DFT results

## gas-phase reaction TaF → Ta + F
PBE0-D3(BJ) results
remark: spin-orbit coupling is treated only roughly
bond dissociation enthalpy at 298 K: 551.7 kJ/mol
reaction entropy at 298 K and 1 bar: 105 J/(mol K)

## gas-phase reaction GeH2(NMe3) → GeH2 + NMe3
r²SCAN-D4//PBE0-D3(BJ) results
remark: not checked against measurements
bond dissociation enthalpy at 298 K: 127.1 kJ/mol

## gas-phase reaction Ti(NMe2)3(dmae) → Ti(NMe2)3 + dmae, dmae: 2-dimethylaminoethoxo
PBE0-D3(BJ) results
remark: not checked against measurements
bond dissociation enthalpy at 298 K: 412.9 kJ/mol
reaction entropy at 298 K and 1 bar: 224 J/(mol K)

## gas-phase reaction PEt2 → PEt + Et
PBE0-D3(BJ) results
bond dissociation enthalpy at 298 K: 271.3 kJ/mol
reaction entropy at 298 K and 1 bar: 189 J/(mol K)

## gas-phase reaction ZnEt2(NH3) → ZnEt2 + NH3
r²SCAN-D4//PBE0-D3(BJ) results
remark: not checked against measurements
bond dissociation enthalpy at 298 K: 33.3 kJ/mol

## the gas-phase reaction GeF4(NH2Me) → GeF4 + MeNH2
ωB97M-V//PBE0-D3(BJ) results
remark: not checked against measurements
bond dissociation enthalpy at 298 K: 87.5 kJ/mol
Gibbs energy of reaction at 298 K and 1 bar: 43 kJ/mol
Gibbs energy of reaction at 500 K and 1 bar: 11 kJ/mol
Gibbs energy of reaction at 700 K and 1 bar: -20 kJ/mol

## gas-phase reaction BBr3(CO) → BBr3 + CO
PBE0-D3(BJ) results
remark: this method missed its lab check
bond dissociation enthalpy at 298 K: 28.2 kJ/mol
reaction entropy at 298 K and 1 bar: 145 J/(mol K)

## gas-phase reaction GeEt2 → GeEt + Et
ωB97M(2)//PBE0-D3(BJ) results
bond dissociation enthalpy at 298 K: 261.4 kJ/mol